Simulation summary

[optB88-vdW//rev-vdW-DF2] reaction 7 Al3Ti(s) + Ti(N(CH3)2)4(g) → 4 AlN(s) + 8 TiC(s) + 17 Al(s) + 12 H2(g) (remark: this method missed its lab check, putting depositions too far uphill): ΔEel for the reaction = -11.63 eV, free energy change of the reaction at 200 °C, 1 bar of each gas = -20.06 eV, free energy change of the reaction at 300 °C, 1 bar of each gas = -21.25 eV, free energy change of the reaction at 400 °C, 1 bar of each gas = -22.46 eV
[optB88-vdW//rev-vdW-DF2] reaction Nb(CH3)3Cl2(g) + 7 SiH4(g) → NbSi2(s) + 3 SiH3CH3(g) + 2 SiH3Cl(g) + 13/2 H2(g) (remark: this method missed its lab check, putting depositions too far uphill): ΔEel for the reaction = -3.47 eV, free energy change of the reaction at 200 °C, 1 bar of each gas = -5.25 eV, free energy change of the reaction at 300 °C, 1 bar of each gas = -5.59 eV, free energy change of the reaction at 400 °C, 1 bar of each gas = -5.96 eV
[r2SCAN+rVV10//rev-vdW-DF2] the reaction Ir(C2H4)2Cp(g) + 41/4 O2(g) → Ir(s) + 9 CO2(g) + 4 H2(g) + 5/2 H2O(g) (remark: this method missed its lab check, putting depositions too far uphill): ΔEel for the reaction = -41.94 eV, free energy change of the reaction at 200 °C, 1 bar of each gas = -44.55 eV, free energy change of the reaction at 300 °C, 1 bar of each gas = -45.01 eV, free energy change of the reaction at 400 °C, 1 bar of each gas = -45.49 eV
[rev-vdW-DF2] reaction Rh(C2H4)2Cp(g) + 15/2 HCHO(g) → Rh(s) + 2 C2H4(g) + 15/2 CO(g) + 5 CH4(g) (remark: this method missed its lab check, putting depositions too far uphill): ΔEel for the reaction = -2.58 eV, free energy change of the reaction at 200 °C, 1 bar of each gas = -6.90 eV, free energy change of the reaction at 300 °C, 1 bar of each gas = -7.75 eV, free energy change of the reaction at 400 °C, 1 bar of each gas = -8.59 eV
[RPBE//rev-vdW-DF2] reaction MoH2(EtCp)2(g) + 14 H2O2(g) → Mo(s) + 14 CO2(g) + 24 H2(g) (remark: this method missed its lab check, putting depositions too far uphill): ΔEel for the reaction = -36.76 eV, free energy change of the reaction at 200 °C, 1 bar of each gas = -54.15 eV, free energy change of the reaction at 300 °C, 1 bar of each gas = -56.85 eV, free energy change of the reaction at 400 °C, 1 bar of each gas = -59.59 eV
[RPBE//rev-vdW-DF2] reaction 1/2 [RhCl(CO)2]2(g) + 2 AlI3(g) → RhAl(s) + AlClI2(g) + 2 CO(g) + 2 I2(g) (remark: this method missed its lab check, putting depositions too far uphill): ΔEel for the reaction = 2.30 eV, free energy change of the reaction at 200 °C, 1 bar of each gas = 0.64 eV, free energy change of the reaction at 300 °C, 1 bar of each gas = 0.32 eV, free energy change of the reaction at 400 °C, 1 bar of each gas = 0.01 eV
[r2SCAN+rVV10//rev-vdW-DF2] reaction [RuF5]2(g) + 11/2 SiH4(g) → Ru2Si3(s) + 5/2 SiF4(g) + 11 H2(g) (remark: this method missed its lab check, putting depositions too far uphill): ΔEel for the reaction = -23.44 eV, free energy change of the reaction at 200 °C, 1 bar of each gas = -27.20 eV, free energy change of the reaction at 300 °C, 1 bar of each gas = -27.91 eV, free energy change of the reaction at 400 °C, 1 bar of each gas = -28.65 eV
[rev-vdW-DF2] reaction Ru(acac)2(CO)2(g) + 2 O3(g) → Ru(s) + 12 CO(g) + 7 H2(g), acac: acetylacetonate (remark: this method missed its lab check, putting depositions too far uphill): ΔEel for the reaction = 1.43 eV, free energy change of the reaction at 200 °C, 1 bar of each gas = -11.66 eV, free energy change of the reaction at 300 °C, 1 bar of each gas = -13.95 eV, free energy change of the reaction at 400 °C, 1 bar of each gas = -16.25 eV